Simulation summary

compound, case, method, post-reaction bond distance R(Al-O) of the newly formed bond [Å], post-reaction bond distance R(C-O) of the newly formed bond [Å]
α-cristobalite SiO2(101) surface with 4.9 single silanol groups/nm², "reaction O-AlMe2* + H2O2 → O-AlMe(OMe)* + H2O (oxidant's insertion; following O-H* + AlMe3 → O-AlMe2* + CH4; the grafted Al is bonded to one O and one OH of the surface), 1.63 nm² supercell", r2SCAN+rVV10, 1.74, 1.42